First-principles data

Compound, Space group, Case, Method, Remark, Result
Cr2MoO6, P42/mnm, (110) surface, DFT-r2SCAN, -, r2SCAN molecular adsorption energy of CH4 -0.24 eV
Pd4TlSb12, No. 204, (100) surface plane, DFT-r2SCAN, perhaps lowered by a distortion, E_surf 0.43 J/m^2
KBa7Bi2SbTe3, No. 11, -, r2SCAN+rVV10, -, enthalpy of formation -1.48 eV atom⁻¹
Cs2C14As3, No. 2, -, r2SCAN+rVV10, -, enthalpy of formation -0.11 eV atom⁻¹
Cs2Sn2WN4, R-3, -, r2SCAN+rVV10, -, volume 24.8 Å³ per atom
InGa4Sb5, No. 82, -, DFT-HSE06, -, calculated bandgap 0.62 eV
Zr11NbSn6, No. 162, (10-10) surface plane, DFT-r2SCAN, -, work function 4.08 eV
K5GdO4, No. 59, -, DFT-HSE06, -, calculated direct band gap 3.46 eV; calculated band gap with SOC 3.44 eV